Simulation summary

We ran r2SCAN on 10^20.2 cm⁻³ Al-doped 4H-SiC from growth at 1600 °C and anion share 0.8 and found that its log10 hole carrier concentration (cm-3) is 19.77, its acceptor level measured from the valence-band edge is 0.160 eV, its log10 of the compensating charge density in cm⁻³ is 15.94 and its thermodynamic supersaturation is 0.143 eV.